Formula	Space group	Case	Functional	Result
ZnWO4	P2/c	N substituting for O (2-fold site), 1 in 16	DFT (r2SCAN)	net spin magnetic moment per cell 1 Bohr magnetons; maximum site-projected spin moment 0.562 Bohr magnetons
Pt2CuZn(110)	No. 225	6.4 Å thick	MACE-MPA-0 (machine-learned potential)	surface energy γ 1.33 J m-2